First-principles data

Calculations on ZnInAlO4 in P2/m, #10 with r2SCAN yield a density of 5.75 g/cm³, an energy above competing phases of 46 meV/atom and a cohesive energy of 4.99 eV/atom.

Calculations on SmIr3B2 in P6/mmm, #191 with r2SCAN yield a density of 15.28 g/cm³, an energy above competing phases of 20 meV/atom and a states at Fermi level of 0.30 per eV per atom.

Calculations on Mg3CuZn2As4 in Pm, #6 with r2SCAN yield a density of 4.96 g/cm³, an energy above competing phases of 52 meV/atom, a cohesive energy of 2.78 eV/atom and a states at Fermi level of 0.23 per eV per atom.

With r2SCAN, we obtain for inverse Heusler Fe2CoGe a density of 8.78 g/cm³, an energy above competing phases of 48 meV/atom, a cohesive energy of 4.57 eV/atom and a states at Fermi level of 0.68 per eV per atom.

With r2SCAN, we obtain for La2MgO4 in I4/mmm, #139 a density of 6.40 g/cm³ and a cohesive energy of 6.43 eV/atom.

Calculations on ThIrGe3 in Cmmm, #65 with r2SCAN+rVV10 yield a density of 10.67 g/cm³, an energy above competing phases of 42 meV/atom, a cohesive energy of 5.89 eV/atom and a states at Fermi level of 0.30 per eV per atom.

With r2SCAN+rVV10, we obtain for KNa2TaTe4 in I-42m, #121 a density of 4.80 g/cm³, an energy above competing phases of 22 meV/atom and a cohesive energy of 3.51 eV/atom.

With r2SCAN, we obtain for Li2Pd in P6/mmm, #191 a density of 4.82 g/cm³, an energy above competing phases of -30 meV/atom, a cohesive energy of 2.76 eV/atom and a states at Fermi level of 0.23 per eV per atom.

With rev-vdW-DF2, we obtain for SnGeS2 in P2_1/m, #11 a density of 4.64 g/cm³ and an energy above competing phases of 15 meV/atom.

Calculations on Y3ThP4 in I4/mmm, #139 with r2SCAN yield a density of 5.48 g/cm³, an energy above competing phases of 4 meV/atom, a cohesive energy of 5.83 eV/atom and a states at Fermi level of 0.22 per eV per atom.

With r2SCAN, we obtain for delafossite copper tantalum nitride a density of 9.15 g/cm³, an energy above competing phases of 149 meV/atom and a cohesive energy of 6.06 eV/atom.

Calculations on HgNbO3 in P-1, #2 with r2SCAN+rVV10 yield a density of 7.63 g/cm³, an energy above competing phases of 35 meV/atom and a cohesive energy of 5.37 eV/atom.